crystal & symmetry & case & method & result \\
\hline
trigonal LiTlZrF$_6$ & P312, #149 & +3% isotropic strain within the (0001) plane & GGA-PBEsol & softest optical mode frequency at q = 0 (negative if unstable) 46.70 cm⁻¹; average high-frequency dielectric constant 2.360; static refractive index n(0) averaged over directions 1.536; signed birefringence (n$_ε$ − n$_ω$) 0.015 \\
monoclinic Zn$_4$AsPN$_6$ & Cm, #8 & - & MACE-MPA-0 (machine-learned potential) & softest optical mode frequency at q = 0 (negative if unstable) 122.3 cm⁻¹ \\